Task: estimate the r2SCAN+rVV10 result for Ba2Ca2P2O (I4/mmm, No. 139).
Answer: energy above the ground-state hull 0.0 meV per atom, atomisation energy per atom 4.63 eV per atom and crystallographic density Dx 4.04 g cm⁻³